Computed values

Q: What does r2SCAN meta-GGA give for orthorhombic Ga2MoHf (Pnma, No. 62)?
A: The quadrupole coupling size (Mo) is 3.38 MHz and the highest NQR line (Mo) is 0.953 MHz.